When B4N3P (P-43m) is calculated with optB88-vdW, the energy of formation is -0.67 eV/atom.
When potassium hexachloromolybdate(III) (K3MoCl6) (Fm-3m) is calculated with DFT-PBEsol, the energy of formation is -1.54 eV/atom.
We ran DFT-PBEsol on TlPI4 (Cmmm) and found that its energy of formation is -0.34 eV/atom.
We ran DFT (LDA) on Mn3FeNi12 (P4/mmm) and found that its energy of formation is -0.03 eV/atom.
We ran vdW-DF-cx on HfTiN2 (P-6m2) (remark: doubtful: it includes the strain energy of another functional's geometry) and found that its energy of formation is -2.08 eV/atom.
We ran PBE+D3(BJ) on W3ReS6Se2 (P3m1) and found that its energy of formation is -0.70 eV/atom.
When ZrReS2Te2 (P-6m2) is calculated with PET-OMat-S (machine-learned potential) (remark: doubtful: it includes the strain energy of another functional's geometry), the energy of formation is -0.62 eV/atom.
We ran PBE+U on Ba2Eu3Si7 (P-62m) and found that its energy of formation is -0.47 eV/atom.